Computed values

* interstitial H in amorphous In-Hf oxide (In:Hf = 5:1), 155-atom sample no. 5: HISS (remark: a learned potential made the glass; not checked against measurements) transition level below conduction band (+1/-1, between each charge's most stable site, counting only the hydride at -1) -0.50 eV, transition level below conduction band (+1/-1, between each charge's most stable site) -0.35 eV
* bare Pt(111) surface, surface Pt atom (bonded to 9 Pt, and to O of the adsorbate; 0.1 Å above the adsorbate-free surface's top heavy atom; one of 3 alike) beside adsorbed atomic O, coverage 0.94 × 10¹⁴ cm⁻²: PBEsol ΔSCF on r2SCAN+rVV10 geometries core-level Pt 4f7/2 binding energy (from the Fermi level, calibrated to one measured line) 71.20 eV, core-level Pt 4f7/2 binding-energy shift (relative to the substrate's own line) 0.14 eV